Q: What does r2SCAN give for the scandium iridium oxide Sc2Ir2O7 (#227)?
A: The plasma frequency is 1.56 eV, the rms Fermi velocity is 2.02 ×10⁵ m/s, the resistivity times mean free path is 42.7 ×10⁻¹⁶ Ω m² and the spin polarisation of current is -100 %.

Q: What does r2SCAN give for intermetallic YPd2Pt (#123)?
A: The colour CIELAB (L*) is 79, the colour CIELAB (a*) is -3, the colour CIELAB (b*) is -5 and the colour CIELAB (C*) is 6.

Task: estimate the r2SCAN+rVV10 result for the barium scandium selenide Ba5ScSe6 (#12).
Answer: formation energy -2.2 eV/atom

Task: estimate the r2SCAN result for ZrTi2InC (P4/mmm).
Answer: plasma frequency 2.87 eV, rms Fermi velocity 3.44 ×10⁵ m/s, resistivity times mean free path 21.4 ×10⁻¹⁶ Ω m², lowest plasma frequency 2.85 eV, highest plasma frequency 2.91 eV and resistivity times mean free path along best axis 21.0 ×10⁻¹⁶ Ω m²

Task: estimate the r2SCAN result for CrMnNi6 (P4/mmm).
Answer: net magnetic moment 1.1 μB/atom

Q: What does r2SCAN+rVV10 give for Rb4HgS3 (Cc)?
A: The nearest neighbours (Hg–S) is 2.49 Å and the nearest neighbours (Rb–S) is 3.09 Å.

Task: estimate the r2SCAN+rVV10 result for RhSCl (#156).
Answer: field gradient Vzz (Cl) 6.09 ×10²¹ V/m², field gradient's asymmetry (Cl) 0.00, quadrupole coupling size (Cl) 12.0 MHz and highest NQR line (Cl) 6.01 MHz

Task: estimate the r2SCAN+rVV10 result for C6H6BFO2 (P21/c).
Answer: formation energy -0.6 eV/atom

Q: What does r2SCAN+U shifted to the HSE06 gap give for the yttrium manganese iron oxide YMnFeO5 (#55)?
A: The theoretical onset above band gap is 1.02 eV, the onset of direct absorption at 10 per μm is 3.70 eV, the direct absorption at 589 nm is 0.00 per μm and the efficiency of an ideal solar cell 0.5 μm thick by direct absorption is 1.2 %.

Task: estimate the r2SCAN result for intermetallic YCo2Al5 (#71).
Answer: colour CIELAB (L*) 77, colour CIELAB (a*) 0.00, colour CIELAB (b*) 2 and colour CIELAB (C*) 2

Task: estimate the r2SCAN result for intermetallic LaScPd3 (#14).
Answer: field gradient Vzz (La) 6.72 ×10²¹ V/m², field gradient's asymmetry (La) 0.44, quadrupole coupling size (La) 33.5 MHz, highest NQR line (La) 7.03 MHz, field gradient Vzz (Sc) 1.93 ×10²¹ V/m² and field gradient's asymmetry (Sc) 0.89

Task: estimate the r2SCAN result for WNi14Cu (P4/mmm).
Answer: net magnetic moment 0.4 μB/atom